hexagonal CdLaNi [P$\bar{6}$2m]
functional: MACE-MPA-0 (machine-learned potential)
bulk modulus: 58 GPa

monoclinic Al$_{3}$InN$_{3}$Sb [Cm]
functional: PET-OMat-S (machine-learned potential)
bulk modulus: 74 GPa